Crystal	System	Theory	Remark	Result
Zn on Si's site near the interface of pseudomorphic Si0.75Ge0.25 on Si(001)	2.0 Å into the Si0.75Ge0.25 from interface 1, at a site bonded to 4 Si	HSE	one site in one model; this method missed its lab check	ET,vert(-1→-2) − EV(Si0.75Ge0.25) 0.51 eV; energy gained by relaxing the defect in charge state -2 from the geometry of charge state -1 0.11 eV; mass-weighted displacement ΔQ between charge states -1 and -2 1.6 amu^½ Å
interstitial H near the interface of SiO2 on relaxed Si0.75Ge0.25(001)	8.6 Å into Si0.75Ge0.25 from interface 1, Si coordination 2 (charge +1) and 1 (charge -1)	HSE	one site in one model; a metastable level; this method missed its lab check	ET,vert(+1→0) − EV(Si0.75Ge0.25) 0.83 eV; energy gained by relaxing the defect in charge state 0 from the geometry of charge state +1 0.07 eV; ET,vert(0→+1) − EV(Si0.75Ge0.25) 0.68 eV; energy gained by relaxing the defect in charge state +1 from the geometry of charge state 0 0.08 eV; mass-weighted displacement ΔQ between charge states +1 and 0 1.1 amu^½ Å